DFT results

1. monoclinic Cu3TlSe2 (C2/m), (110) facet, slab thickness = 11.1 Å: HSE06 surface energy 0.26 J/m2
2. orthorhombic Hg2CdS2Se (Cmc21), (010) facet, slab thickness = 10.9 Å: PBEsol surface energy 0.24 J/m2
3. tetragonal Rh4Sc4Y5 (I4/m), (101) facet, slab thickness = 11.8 Å: vdW-DF3-opt2 (remark: doubtful: it includes the strain energy of another functional's geometry) surface energy 1.28 J/m2
4. CsO3Br (R3m), (11-20) surface, 6.4 Å film: PBEsol surface energy 0.16 J/m2
5. Ti2RuCoSi2 (Pmn21), (010) surface, 12.2 Å film: r2SCAN surface energy 2.74 J/m2
6. Heusler AlPd2Ti, (110) facet, slab thickness = 15.3 Å: HSE06 (remark: doubtful: it includes the strain energy of another functional's geometry) surface energy 1.54 J/m2
7. trigonal TlBaAs (P3m1), (11-20) facet, slab thickness = 4.6 Å: optB88-vdW (remark: doubtful: it includes the strain energy of another functional's geometry) surface energy 0.57 J/m2
8. CdZnO2 (Cmc21), (010) surface, 19.0 Å film: r2SCAN+SOC (remark: doubtful: it includes the strain energy of another functional's geometry) surface energy 1.24 J/m2
9. ZrCd3 (Pm-3m), (111) surface, 12.5 Å film: HSE06 (remark: doubtful: it includes the strain energy of another functional's geometry) surface energy 1.15 J/m2
10. trigonal Rh3Mn2Sb (P-3m1), (10-10) facet, slab thickness = 11.3 Å: HSE06 (remark: doubtful: it includes the strain energy of another functional's geometry) surface energy 1.81 J/m2
11. tetragonal CuPtSc (I4mm), (100) facet, slab thickness = 8.4 Å: BEEF-vdW (remark: doubtful: it includes the strain energy of another functional's geometry) surface energy 1.66 J/m2
12. Ti2NSb (P63/mmc), (10-10) surface, 13.9 Å film: PET-OMAD-S (machine-learned potential) surface energy 1.77 J/m2